{"formula": "ordered FeSb1.5As0.5", "sg": "No. 6", "xc": "r2SCAN", "resistivity times mean free path along worst axis [×10⁻¹⁶ Ω m²]": 73.9, "spin polarisation of current [%]": 11}